Simulation summary

We ran PBEsol on HSE06 geometries on the fluorine–fluorine complex (F_i–F_i) in 4H-SiC (4H polytype, charge -1, spin 1/2, about Cs symmetry, nucleus: Si with 4 C at 1.81 to 1.90 Å, 1.81 Å from the atom with the most spin, mean of 2 alike) (remark: this charge is never the stable one; the isotropic part lacks core polarization) and found that its ²⁹Si a_iso is 15.5 MHz and its ²⁹Si dipolar hyperfine coupling T (A∥ = a_iso + 2T) is 0.53 MHz.
When Zn on Si's site next to interstitial Cu in diamond cubic Si (space group Fd-3m) (charge +1, spin 1, about C3v symmetry, nucleus: Si with 1 Zn at 2.27 Å and 3 Si at 2.33 Å, 4.11 Å from the atom with the most spin) is calculated with HSE06 hybrid DFT (remark: the ground state is unsure; probably depends on the cell's size; the isotropic part lacks core polarization), the ²⁹Si a_iso is 6.37 MHz and the ²⁹Si dipolar hyperfine coupling T (A∥ = a_iso + 2T) is 0.92 MHz.
When a nitrogen interstitial defect (N_i) in alpha-quartz SiO2 (space group #154) (charge -2, spin 1/2, about C1 symmetry, nucleus: Si with 4 O at 1.68 to 1.74 Å and 1 N at 1.76 Å, 1.76 Å from the atom with the most spin) is calculated with r²SCAN on HSE06 geometries (remark: this charge is never the stable one; the isotropic part lacks core polarization), the ²⁹Si a_iso is 33.0 MHz and the ²⁹Si dipolar hyperfine coupling T (A∥ = a_iso + 2T) is -3.15 MHz.
We ran HSE06 hybrid DFT on a germanium-on-silicon substitution (GeSi) in beta-Si3N4 (space group #176) (charge -1, spin 1/2, about Cs symmetry, nucleus: Si with 4 N at 1.65 to 1.74 Å, 3.03 Å from the atom with the most spin, mean of 2 alike) (remark: this charge is never the stable one; the isotropic part lacks core polarization) and found that its ²⁹Si a_iso is -40.2 MHz and its ²⁹Si dipolar hyperfine coupling T (A∥ = a_iso + 2T) is -4.42 MHz.
We ran HSE06 hybrid DFT on oxygen on the nitrogen site (ON) in Si2N2O (space group #36) (charge -2, spin 1/2, about C1 symmetry, nucleus: Si with 1 O at 1.64 Å and 3 N at 1.71 to 1.73 Å, 3.17 Å from the atom with the most spin) (remark: this charge is never the stable one; the isotropic part lacks core polarization) and found that its ²⁹Si a_iso is -47.3 MHz and its ²⁹Si dipolar hyperfine coupling T (A∥ = a_iso + 2T) is -2.56 MHz.